Computed values

InGaZnO4 (amorphous, low density, 5.24 g/cm³), Zn atom (neighbours O at 1.87, 1.95 and 1.96 Å; nearest metal Ga at 3.10 Å), defect-free, quenched sample 3
functional: HSE06 ΔSCF on r²SCAN geometries
remark: not checked against measurements; a learned potential made the glass
Zn 2p chemical shift in binding energy, referenced to the average of all Zn sites in the defect-free film: 0.85 eV